GW (G₀W₀@HSE06) gives Mg2Na2PSb in #99 a computed Eg^dir of 1.981 eV. r2SCAN meta-GGA predicts that TaRbSCl4 in #5 has a computed Eg^dir of 2.963 eV.